First-principles data

[SCAN+rVV10] ScTiN (space group P-6m2), at 10 GPa: V/N = 13.0 Å3/atom
[r2SCAN] ZrYBa2O6 (space group C2/m), +1.5% equibiaxial strain in (010): longest Zr–neighbour distance in the first coordination sphere = 2.124 Å, out-of-plane strain normal to (010) = -1.163 %
[PBEsol] Gd2B3C2 (space group Cmmm): V/N = 12.1 Å3/atom
[r2SCAN] Sn2C3Si3 (space group Amm2): DOS within ~0.2 eV of EF = 0.316 states/eV per atom
[HSE06] PbLi2Dy (space group Fm-3m), fixed DyPd2Pb cell: theoretical bandgap = 0.00 eV
[LDA] Co3NiHf8 (space group P4/mmm): DOS within ~0.4 eV of EF = 1.146 states/eV per atom, spin polarization near the Fermi level = -3.17 %, max. atomic spin moment ms = 0.225 Bohr magnetons
[SCAN+rVV10] Fe2Y4Cd3 (space group P2/m), ferromagnetic order: DOS within ~0.4 eV of EF = 0.676 states/eV per atom, spin polarization near the Fermi level = -10.70 %, max. atomic spin moment ms = 2.095 Bohr magnetons
[PET-OMat-S (machine-learned potential)] CdAg2SiSe2Te2 (space group Pc): V/N = 29.3 Å3/atom
[r2SCAN] Sr2La2NiW2O12 (space group R-3m): heat of formation = -2.94 eV per atom
[PBEsol] TaVS4 (space group Pnc2): DOS within ~0.4 eV of EF = 0.615 states/eV per atom, relative energy E_rel (reference: P2/c ordering) = 1.648 meV/atom
[r2SCAN] Ti2PbBaO6 (space group Pmm2): lowest ω_opt(Γ) (< 0 if imaginary) = -58.43 cm-1
[PET-OMat-S (machine-learned potential)] VMnPt4Al2 (space group P4mm): GH = 74.16 GPa, Young's modulus E in the Hill approximation = 196.0 GPa, elastic modulus C11 = 251.8 GPa, elastic modulus C12 = 159.8 GPa, elastic modulus C13 = 134.5 GPa, elastic modulus C33 = 285.4 GPa
[vdW-DF-cx] As2O2Se (space group I4/mmm): V/N = 14.7 Å3/atom
[GLLB-SC] Mg2PbSe2Te (space group Immm), uniaxial [001] strain of +1.5%: harmonic mean of the directional hole effective masses = 0.161 mₑ
[r2SCAN] TaHfBa2O6 (space group P4/mmm), +2% biaxial strain in (110), no Poisson relaxation: DOS within ~0.2 eV of EF = 0.258 states/eV per atom, mean in-plane stress (negative in compression) = 7.932 GPa
[TM] PtCo4Ti5 (space group P4/mmm): magnetic moment = 0.36 μB/atom